Simulation summary

PBEsol predicts that ordered Sn₀.₂₅Ge₀.₇₅Se [C2/m, no. 12] (-0.5% isotropic strain within the (001) plane) has a strain energy of 0.522 meV/atom and a mean in-plane stress (negative in compression) of -0.664 GPa.

rev-vdW-DF2 gives AlBN2 [P-62m] (at 2 GPa) a calculated E_g (direct) of 2.452 eV.

PBEsol gives OsFeNi₆ [C2/m, no. 12] (remark: doubtful: it includes the strain energy of another functional's geometry) an E_f of 0.04 eV per atom.

r²SCAN gives HfMoN₂ [P-6m2, no. 187] a density of electronic states g(E) within roughly 0.2 eV on either side of the Fermi level of 0.563 states/eV per atom and an average Fermi velocity of 2.830 10⁵ m/s.